DFT (PBEsol) run on CoPdAg2In (P3m1), biaxially strained by +2.4% in the (0001) plane, cell otherwise fixed finished: net moment = 0.39 μB/atom